We ran r²SCAN on Zr_La in LaRuAsO in P4/nmm, #129 (25% Zr) and found that its lattice parameter a is 4.102 Å, its cell length c is 8.175 Å, its average nearest-neighbor distance at the 4-coordinate dopant site is 2.092 Å and its volume change per atom is -5.653 %.
We ran r²SCAN on N_S (site 1 of 2) in Y4SiSeS2 in P2/m, #10 (12.5% N) and found that its lattice parameter a is 6.879 Å, its unit-cell parameter b is 3.981 Å, its cell length c is 6.975 Å, its average nearest-neighbor distance at the 6-coordinate dopant site is 2.550 Å and its volume change per atom is -1.879 %.
When Pb_Al (next to 3 As and 1 P) in Ga5Al3P6As2 in Cm, #8 (1 in 6) is calculated with r²SCAN, the lattice parameter a is 13.00 Å, the unit-cell parameter b is 3.925 Å, the cell length c is 13.67 Å, the average nearest-neighbor distance at the 4-coordinate dopant site is 2.719 Å and the volume change per atom is 2.552 %.
When Sb_Te (4-fold site) in potassium telluride K2Te5 in C2/m, #12 (1 in 20) is calculated with r²SCAN, the lattice parameter a is 11.28 Å, the unit-cell parameter b is 9.010 Å, the cell length c is 5.858 Å, the average nearest-neighbor distance at the 4-coordinate dopant site is 3.050 Å and the volume change per atom is -0.579 %.
When the cadmium zinc sulfide Cd4Zn3S7 in Imm2, #44 is calculated with r²SCAN, the lattice parameter a is 3.980 Å, the unit-cell parameter b is 3.980 Å and the cell length c is 40.18 Å.
We ran r²SCAN on Pd3Zn2O8 in C2/m and found that its lattice parameter a is 9.704 Å, its unit-cell parameter b is 5.926 Å, its cell length c is 5.204 Å, its mass per unit volume is 6.539 g cm⁻³, its average nearest-neighbor distance is 1.983 Å and its angle between the a and c axes of the conventional cell is 101.2 degrees.
When CdZn2S2Se in Cm, #8 is calculated with r²SCAN, the lattice parameter a is 6.895 Å, the unit-cell parameter b is 3.981 Å and the cell length c is 19.81 Å.
We ran HSE06 on Ag3SbSe3Te in R3m, #160 and found that its lattice parameter a is 9.662 Å, its cell length c is 11.30 Å, its mass per unit volume is 4.417 g cm⁻³, its average nearest-neighbor distance is 2.624 Å and its average nearest-neighbor distance around Sb (CN = 10) is 3.036 Å.